cobalt aluminide (CoAl) in No. 166
functional: WC
electronic DOS in a window of about ±0.2 eV centered on the Fermi energy: 0.924 states/eV per atom
average vF: 3.282 10⁵ m/s
spin polarisation in the vicinity of the Fermi level: -40.43 %
maximum atom-resolved spin moment: 0.701 μ_B